First-principles data

At the r2SCAN+rVV10 level, the reaction AlCH3(g) + H* → AlH(CH3)* (insertion in a surface bond) at a surface N atom on H-covered AlN(000-1) (3/4 of top-layer atoms capped by H, 1.00 nm² supercell) shows a change in the supercell dipole moment along the outward surface normal from the pre-reaction surface to the TS of -0.38 e Å and a Δμ (outward, per cell), adsorbed products minus pre-step surface of -0.48 e Å.
At the r2SCAN+rVV10 level, the reaction Al-O-H* + Zr(NMe2)4 → Al-O-Zr(NMe2)3* + HNMe2 (next cycle's ligand exchange; following O-H* + AlMe3 → O-AlMe2* + CH4 and then O-AlMe2* + H2O → O-AlMe(OH)* + CH4 and then O-AlMe(OH)* + H2O → O-Al(OH)2* + CH4; the grafted Al is bonded to one O and one OH of the surface) on α-cristobalite SiO2(101) with 4.9 single silanols per nm² (1.63 nm² cell) (remark: other bonds change too; the starting surface has a lower form) shows a change in the supercell dipole moment along the outward surface normal from the pre-reaction surface to the TS of 0.59 e Å, an ε_HOMO of the product slab relative to the vacuum level after removal of any volatile product of -5.18 eV, a position of the reacted slab's lowest empty electronic state relative to E_vac after release of any product gas of -1.37 eV and an outward dipole moment change Δμ per cell after the reaction step, relative to the surface before it, excluding any gas-phase product of 0.81 e Å.
According to r2SCAN+rVV10, the reaction Si-H* + W(NtBu)2(NMe2)2 → Si-NMe2* + WH(NtBu)2(NMe2) (ligand's swap with surface hydrogen) on Si(100)-(2×1):H (one H per dimer atom) (lateral cell size 1.18 nm²) has a change in the supercell dipole moment along the outward surface normal from the pre-reaction surface to the TS of 0.52 e Å, a net charge on the reacting Si atom from Hirshfeld population analysis of the transition state of 0.10 e, a net charge on the reacting H atom from Hirshfeld population analysis of the transition state of -0.10 e, a net charge on the reacting W atom from Hirshfeld population analysis of the transition state of 0.84 e, a net charge on the reacting N atom from Hirshfeld population analysis of the transition state of -0.19 e and an outward dipole moment change Δμ per cell after the reaction step, relative to the surface before it, excluding any gas-phase product of 0.18 e Å.
At the r2SCAN+rVV10 level, the etch step HF(g) → F (on 3 Zn) + H (on 1 O), with the surface's O-Zn parted (HF splitting its H-F bond, starting over Zn and O) on fluorinated wurtzite ZnO(10-10), with 11.9 F per nm² (1.34 nm² cell) (remark: the saddle covers only a later part of the step; the surface is metastable, as it has a lower form) shows a Δμz per cell (TS − initial surface, z pointing out of the surface) of -0.07 e Å.
At the r2SCAN+rVV10 level, the reaction As4(g) → As4* (adsorption of a growth species) on clean InP(110) (1.47 nm² cell) shows a change in the cell's outward dipole (with the molecule adsorbed, from the slab before adsorption) of 0.20 e Å.
According to r2SCAN+rVV10, the etch step (*Ge)2(*GeF)GeF + H2O(g) → (*Ge)2(*GeF)Ge(OH) + HF(g) (H2O replacing F) on Ge(100)-(2×1):F with one F per dimer atom (1.28 nm² slab model) has a Δμz per cell (TS − initial surface, z pointing out of the surface) of 0.40 e Å, a q_Hirshfeld(reacting Ge, TS) of 0.22 e, a q_Hirshfeld(reacting F, TS) of -0.29 e, a q_Hirshfeld(reacting O, TS) of -0.15 e, a q_Hirshfeld(reacting H, TS) of 0.14 e and an outward surface dipole change per cell from before to after the step, with any gas-phase product removed of 0.26 e Å.
At the r2SCAN+rVV10 level, the etch step H(g) → H (on the site's own C), with the surface's Si-C (the named bond) parted, which frees CH4 (the first reaction of H• near the C-Si back bond of (*Si)CH3; once the site has reacted with 2 H2) on 4H-SiC(000-1), with one H on each top C atom (0.98 nm² cell) (remark: on the hexagonally stacked one of this polytype's two terraces) shows a change in the slab's outward dipole per simulation cell from the unreacted surface to the products before desorption of 0.05 e Å.
At the r2SCAN+rVV10 level, the reaction I* + H* → HI(g) (recombinative desorption) at the two atoms of one dimer (Ge-I and Ge-H) on Si(001) 2x1 (rest of the surface covered with Cl) (lateral cell size 2.36 nm²) shows a change in the supercell dipole moment along the outward surface normal from the pre-reaction surface to the TS of 0.33 e Å, a net charge on the reacting I atom from Hirshfeld population analysis of the transition state of 0.20 e, a net charge on the reacting H atom from Hirshfeld population analysis of the transition state of 0.04 e and an outward dipole moment change Δμ per cell after the reaction step, relative to the surface before it, excluding any gas-phase product of 0.02 e Å.
According to r2SCAN+rVV10, the etch step *La + *OH + HF(g) → *La-F + H2O(g) (HF turning OH into H2O; once the site has reacted with 1 HF) on clean hexagonal La2O3(0001) (1.20 nm² slab model) has an outward surface dipole change per cell from before to after the step, with any gas-phase product removed of -0.07 e Å.
At the r2SCAN+rVV10 level, the reaction SiH3* → SiH2* + H* (decomposition of an adsorbed fragment; the group's H moves to a surface C atom that is bonded to its site) at two bonded surface atoms (C-SiH3 and bare C) on otherwise H-covered diamond(110) (1.07 nm² cell) (remark: the reference surface relaxed to a lower form) shows a change in the supercell dipole moment along the outward surface normal from the pre-reaction surface to the TS of -0.02 e Å and a Δμ (outward, per cell), adsorbed products minus pre-step surface of 0.01 e Å.
At the r2SCAN+rVV10 level, the etch step (*N)2(*NH)Si(SH) + HCl(g) → (*N)2(*NH)SiCl + H2S(g) (HCl replacing SH) on β-Si3N4(0001) with 6.0 × 10¹⁴ NH2/cm² and 6.0 × 10¹⁴ NH/cm² (1.50 nm² slab model) shows an outward surface dipole change per cell from before to after the step, with any gas-phase product removed of 0.03 e Å.
According to r2SCAN+rVV10, the reaction AsH3(g) + Cl* → AsH2* + HCl(g) (exchange with a surface group; the molecule's H atom bonds to the surface group's Cl atom, and the rest of the molecule stays on the surface) at a surface Al atom on otherwise uncovered AlAs(110) (with H bonded to a neighboring As, cell area 1.36 nm²) has an outward dipole moment change Δμ per cell after the reaction step, relative to the surface before it, excluding any gas-phase product of 0.05 e Å.